Calculated properties

| crystal | symmetry | functional | calculated minimum direct energy gap [eV] | measured |
|---|---|---|---|---|
| Ca3Sn4Se7 (calcium tin selenide) | R3 | HSE | 1.50 | - |
| PtInCl7 | C222 | HSE | 3.12 | - |
| Br1 La1 O4 S1 | R3m | r²SCAN+D3 | 3.53 | - |
| LiBiO3 (lithium bismuth oxide) | R-3 | HSE | 2.87 | LiBiO3 (Pccn): optical gap 1.8 eV (diffuse reflectance) |